r2SCAN meta-GGA run on amorphous In-Ga-Zn oxide (In:Ga:Zn = 1:4:1), O atom (bonded to 1 In, 2 Ga and 1 Zn at 1.85 to 2.21 Å), defect-free, quenched sample 5 (remark: such values missed their lab check; a learned potential made the glass) finished: ¹⁷O QCC (C_Q) = 2.67 MHz, quadrupolar asymmetry parameter ηQ = 0.29
HSE06 on r2SCAN geometries run on a-In–Ga–Zn–O with cation ratio In:Ga:Zn = 1:2:1, O atom (bonded to 1 In, 1 Ga and 2 Zn; 3.27 Å from the defect) at interstitial H (charge +1; as a hydroxyl; nearest metals Ga at 2.5 Å, Ga at 2.5 Å, Zn at 2.9 Å, In at 3.0 Å and In at 4.0 Å) (remark: such values missed their lab check; a learned potential made the glass; includes a lasting rearrangement of the glass) finished: ¹⁷O QCC (C_Q) = 1.34 MHz
r2SCAN meta-GGA run on Ga-Zn-O in the amorphous phase (Ga:Zn at. ratio 2:1), O atom (bonded to 1 Ga and 2 Zn at 1.83 to 2.00 Å), pristine, quenched model 4 (remark: such values missed their lab check; a learned potential made the glass) finished: ¹⁷O QCC (C_Q) = -3.56 MHz, quadrupolar asymmetry parameter ηQ = 0.41
r2SCAN meta-GGA run on Ga-Zn-O in the amorphous phase (Ga:Zn at. ratio 5:1), O atom (bonded to 2 Ga and 1 Zn; 2.72 Å from the defect) at two interstitial H from a split H2 (charge 0; as one H on metal and a hydroxyl; the metals nearest to either H are Ga at 1.6 Å, Ga at 2.4 Å, Ga at 2.5 Å, Zn at 2.8 Å and Ga at 3.0 Å) (remark: such values missed their lab check; a learned potential made the glass) finished: ¹⁷O QCC (C_Q) = 5.62 MHz, quadrupolar asymmetry parameter ηQ = 0.12
HSE06 on r2SCAN geometries run on In-Ga-O in the amorphous phase (In:Ga at. ratio 1:2), O atom (bonded to 2 In and 2 Ga; 2.83 Å from the defect) at interstitial H (charge +1; as a hydroxyl; nearest metals In at 2.5 Å, In at 2.5 Å, In at 2.7 Å, Ga at 2.7 Å and Ga at 2.7 Å) (remark: such values missed their lab check; a learned potential made the glass) finished: ¹⁷O QCC (C_Q) = 3.10 MHz
HSE06 on r2SCAN geometries run on In-Ga-O in the amorphous phase (In:Ga at. ratio 2:1), O atom (bonded to 2 In and 1 Ga; 3.70 Å from the defect) at interstitial H (charge +1; as a hydroxyl; nearest metals Ga at 2.4 Å, In at 2.6 Å, Ga at 2.7 Å, In at 2.7 Å and Ga at 2.8 Å) (remark: such values missed their lab check; a learned potential made the glass) finished: ¹⁷O QCC (C_Q) = 6.20 MHz
LAK on r2SCAN geometries run on In-Zn-O in the amorphous phase (In:Zn at. ratio 5:1), O atom (neighbours In at 2.05 Å (which has 4 O), In at 2.15 Å (5 O), In at 2.25 Å (5 O), In at 2.38 Å (6 O); 2.63 Å from the defect) at an O vacancy (charge +2; the missing O was bonded to 2 In and 2 Zn; nearest metals Zn at 2.3 Å, In at 2.4 Å, In at 2.4 Å, Zn at 2.7 Å and In at 3.8 Å) (remark: such values missed their lab check; a learned potential made the glass) finished: ¹⁷O QCC (C_Q) = -1.76 MHz, quadrupolar asymmetry parameter ηQ = 0.67
r2SCAN meta-GGA run on Ga-Zn-O in the amorphous phase (Ga:Zn at. ratio 1:2), O atom (bonded to 1 Ga and 2 Zn; 3.04 Å from the defect) at interstitial H (charge -1; as a hydroxyl; nearest metals Zn at 2.4 Å, Zn at 2.4 Å, Zn at 2.4 Å, Zn at 2.7 Å and Ga at 2.9 Å) (remark: such values missed their lab check; a learned potential made the glass; it may ionize in a larger cell; metals trap two of the electrons, and in HSE06 such forms are almost never as stable as charge +1; includes a lasting rearrangement of the glass) finished: ¹⁷O QCC (C_Q) = 5.45 MHz, quadrupolar asymmetry parameter ηQ = 0.18
HSE06 on r2SCAN geometries run on In-Zn-O in the amorphous phase (In:Zn at. ratio 1:2), O atom (bonded to 1 In and 3 Zn; 3.42 Å from the defect) at an O vacancy holding one H (charge +1; as H on metal; the missing O was bonded to 2 In and 2 Zn; nearest metals Zn at 1.9 Å, In at 2.3 Å, Zn at 2.6 Å, In at 2.7 Å and Zn at 3.1 Å) (remark: such values missed their lab check; a learned potential made the glass) finished: ¹⁷O QCC (C_Q) = -1.11 MHz
r2SCAN meta-GGA run on In-Zn-O in the amorphous phase (In:Zn at. ratio 2:1), O atom (bonded to 2 In and 2 Zn at 1.97 to 2.41 Å), pristine, quenched model 5 (remark: such values missed their lab check; a learned potential made the glass) finished: ¹⁷O QCC (C_Q) = -2.48 MHz, quadrupolar asymmetry parameter ηQ = 0.57
r2SCAN meta-GGA run on In-Ga-O in the amorphous phase (In:Ga at. ratio 1:5), O atom (bonded to 3 Ga; 2.98 Å from the defect) at an O vacancy holding one H (charge -1; as H on metal; the missing O was bonded to 3 Ga; nearest metals Ga at 1.9 Å, Ga at 2.1 Å, Ga at 2.2 Å, Ga at 3.2 Å and Ga at 3.3 Å) (remark: such values missed their lab check; a learned potential made the glass; metals trap two of the electrons, and in HSE06 such forms are almost never as stable as charge +1) finished: ¹⁷O QCC (C_Q) = 4.30 MHz, quadrupolar asymmetry parameter ηQ = 0.56
r2SCAN meta-GGA run on a-In–Ga–Zn–O with cation ratio In:Ga:Zn = 2:3:1, O atom (bonded to 2 Ga and 1 Zn; 3.00 Å from the defect) at interstitial H (charge -1; as H on metal; nearest metals Zn at 1.7 Å, Ga at 2.0 Å, In at 2.2 Å, In at 2.3 Å and Zn at 2.9 Å) (remark: such values missed their lab check; a learned potential made the glass; usually not the lowest form at this charge) finished: ¹⁷O QCC (C_Q) = 4.87 MHz, quadrupolar asymmetry parameter ηQ = 0.63
r2SCAN meta-GGA run on a-In–Ga–Zn–O with cation ratio In:Ga:Zn = 3:1:1, O atom (bonded to 2 In and 1 Ga; 2.75 Å from the defect) at an O vacancy with one H 3.6 Å away (charge -1; as H on metal; the missing O was bonded to 3 In; the metals nearest to the vacant site are Ga at 1.7 Å, In at 1.7 Å, In at 2.3 Å, In at 3.1 Å and In at 3.1 Å) (remark: such values missed their lab check; a learned potential made the glass; it may ionize in a larger cell; metals trap two of the electrons, and in HSE06 such forms are almost never as stable as charge +1) finished: ¹⁷O QCC (C_Q) = 5.04 MHz, quadrupolar asymmetry parameter ηQ = 0.08
LAK on r2SCAN geometries run on amorphous In-Zn oxide (In:Zn = 1:5), O atom (bonded to 4 Zn; 3.26 Å from the defect) at an O vacancy holding one H (charge +1; as H on metal; the missing O was bonded to 4 Zn; nearest metals Zn at 1.9 Å, Zn at 2.0 Å, Zn at 2.1 Å, Zn at 3.1 Å and Zn at 3.1 Å) (remark: such values missed their lab check; a learned potential made the glass) finished: ¹⁷O QCC (C_Q) = -1.30 MHz
LAK on r2SCAN geometries run on amorphous InGaZnO4 generated with a cooling rate of 270 K/ps, O atom (bonded to 1 In and 2 Ga; 2.46 Å from the defect) at an O vacancy with one H 3.6 Å away (charge -1; as H on metal; the missing O was bonded to 2 In and 1 Ga; the metals nearest to the vacant site are Zn at 1.5 Å, In at 1.9 Å, Zn at 2.1 Å, Zn at 2.6 Å and Ga at 3.0 Å) (remark: such values missed their lab check; a learned potential made the glass; metals trap two of the electrons, and in HSE06 such forms are almost never as stable as charge +1; includes a lasting rearrangement of the glass) finished: ¹⁷O QCC (C_Q) = 4.29 MHz
r2SCAN meta-GGA run on In-Ga-O in the amorphous phase (In:Ga at. ratio 3:1), O atom (bonded to 3 In; 3.97 Å from the defect) at an O vacancy holding one H (charge -1; as H on metal; the missing O was bonded to 3 In and 1 Ga; nearest metals In at 1.9 Å, In at 2.0 Å, Ga at 2.1 Å, In at 2.7 Å and Ga at 3.7 Å) (remark: such values missed their lab check; a learned potential made the glass; it may ionize in a larger cell; metals trap two of the electrons, and in HSE06 such forms are almost never as stable as charge +1) finished: ¹⁷O QCC (C_Q) = 4.77 MHz, quadrupolar asymmetry parameter ηQ = 0.17